We ran HSE06 on Fr2(NO2)(NO3) in #46 and found that its calculated Eg is 4.24 eV.
We ran r²SCAN on Li4IrO5 in #87 and found that its volume per atom is 8.6 Å³/atom.